Calculated properties

Ta3Mo2Rh (space group Cmmm), (010) surface, 13.4 Å film by r2SCAN+SOC => density of states N(E) averaged over approximately EF ± 0.2 eV 0.752 states/eV per atom
Zr10FeSb5 (space group C2) by optPBE-vdW => density of states N(E) averaged over approximately EF ± 0.4 eV 0.860 states/eV per atom, spin polarization near the Fermi level 0.76 %, maximum atom-resolved spin moment 1.497 μB
tetragonal CrBO₄ (100) surface (space group I4̄, tetragonal), d_slab = 4.6 Å by hybrid DFT (HSE06) => EA 5.92 eV
tetragonal Zr₅GaSn₂ (101) surface (space group I4/mcm, tetragonal), d_slab = 12.2 Å by hybrid DFT (HSE06) => theoretical energy band gap 0.00 eV
cubic VFe₂Ga (space group Fm3̄m, cubic) by DFT (PBEsol) => density of states N(E) averaged over approximately EF ± 0.4 eV 0.436 states/eV per atom
SrRh2P2 (space group I4/mmm), neutral P-on-Rh antisite, 25-atom cell by hybrid DFT (HSE06) => density of states N(E) averaged over approximately EF ± 0.4 eV 0.330 states/eV per atom
triclinic Ga₃AlN₂P₂ (space group P1, triclinic) by DFT (PBEsol) (remark: doubtful: it relaxed to a cell whose proportions differ from the given one's by over 8%) => density of states N(E) averaged over approximately EF ± 0.4 eV 0.060 states/eV per atom
rhombohedral In₄GaTe₃Se₂ (112̄0) surface (space group R3̄m, rhombohedral), d_slab = 4.2 Å by DFT (PBEsol) => E_vac − EF 4.63 eV
FeB-type zirconium monogermanide (110) surface, d_slab = 5.1 Å by DFT (PBEsol) => E_vac − EF 4.11 eV
monoclinic SrCaMg₄O₆ (space group C2, monoclinic) by hybrid DFT (HSE06) => volume 11.5 Å³/atom
tetragonal MgZrSb (001) surface (space group I4/mmm, tetragonal), d_slab = 14.7 Å by HSE12s+SOC (remark: doubtful: it includes the strain energy of another functional's geometry) => E_surf 0.55 J/m2
monoclinic Sr₅N₂S₂ (space group C2/m, monoclinic) by DFT (PBEsol) (remark: doubtful) => mean electronic dielectric constant ε∞ 5.996, polarization-averaged long-wavelength refractive index 2.449
cubic MgYPt₂ (space group Fm3̄m, cubic), neutral Y vacancy, supercell of 32 atoms by r2SCAN+D3(BJ)+SOC => density of states N(E) averaged over approximately EF ± 0.4 eV 0.404 states/eV per atom
MoSi2-type Au₂Al by DFT (r2SCAN) => a 3.344 Å, unit cell dimension c 8.791 Å, calculated density 14.22 g/cm3, mean nearest-neighbour distance 2.735 Å, minimum atomic pair distance r_min 2.735 Å
tetragonal dichromium boride by DFT (LDA) => density of states N(E) averaged over approximately EF ± 0.2 eV 0.903 states/eV per atom
tetragonal SrAuCuGe₂ (space group I4̄m2, tetragonal), Si substituting for Ge, 1/10 substitution by PET-MAD-S 1.6 (machine-learned potential) => substitutional energy -0.04 eV
orthorhombic HfZr₅Si₃ (space group Amm2, orthorhombic) by TM => volume 19.3 Å³/atom
orthorhombic Sc₃Pt₂Al (100) surface (space group Immm, orthorhombic), d_slab = 5.3 Å by r2SCAN+SOC (remark: doubtful: it includes the strain energy of another functional's geometry) => E_surf 1.56 J/m2
monoclinic CaMg₂Al₂N₄ (space group Cm, monoclinic), neutral Mg vacancy (3-fold site), 27-atom supercell, elemental reference states by DFT (PBEsol) => defect formation enthalpy ΔHf 5.29 eV
monoclinic PtCu₅ (space group Cm, monoclinic), neutral Cu vacancy (site 3 of 5), supercell of 36 atoms by DFT (PBEsol) => density of states N(E) averaged over approximately EF ± 0.4 eV 0.402 states/eV per atom
tetragonal AgCu₃ (001) surface (space group P4/nmm, tetragonal), d_slab = 13.7 Å by vdW-DF3-opt2 (remark: doubtful: it includes the strain energy of another functional's geometry) => E_surf 1.11 J/m2
monoclinic Hg₂ZnTe₃ (010) surface (space group Cc, monoclinic), d_slab = 20.3 Å by hybrid DFT (HSE06) => theoretical energy band gap 1.06 eV
tetragonal Rh₂ZnPdBi₈ (space group I4/mmm, tetragonal) by r2SCAN-L => theoretical energy band gap 0.00 eV
tetragonal SrPtSi (space group P4/nmm, tetragonal) by DFT (LDA) => density of states N(E) averaged over approximately EF ± 0.4 eV 0.602 states/eV per atom
orthorhombic Sc₂BiSbO₈ (010) surface (space group Cmmm, orthorhombic), d_slab = 6.9 Å by HISS => valence band maximum below the vacuum level 9.40 eV
Ti6C3O2 (space group C2/m) by BLYP => density of states N(E) averaged over approximately EF ± 0.4 eV 0.430 states/eV per atom
monoclinic CdBiS₂Cl (space group C2/m, monoclinic) by DFT (LDA) => me* 0.32 m0
orthorhombic CrRu₃Al₂ (space group Cmmm, orthorhombic) by r2SCAN+rVV10 (remark: doubtful: it includes the strain energy of another functional's geometry) => formation energy per atom -0.49 eV per atom
orthorhombic MgZrTiO₅ (space group Cmc2₁, orthorhombic) by SevenNet-0 (machine-learned potential) => K0 139 GPa
tetragonal molybdenum monoboride (100) surface, d_slab = 4.7 Å by DFT (PBEsol) => E_vac − EF 4.35 eV
monoclinic MoGe₂O₆ (001) surface (space group C2/c, monoclinic), d_slab = 10.6 Å by hybrid DFT (HSE06) => maximum atom-resolved spin moment 0.531 μB
monoclinic K₂ScBiTe₄ (space group P2/m, monoclinic), As substituting for Te (next to 2 Bi, 3 K and 1 Sc), 1/16 substitution by DFT (LDA) => theoretical widest DOS gap near the Fermi level EF 1.354 eV, theoretical highest occupied to lowest unoccupied eigenvalue gap 0.000 eV